* CsSnIClBr in Pmm2, #25, superlattice period 2 + 2: r2SCAN average distance from Cl to its 2 nearest neighbors 2.895 Å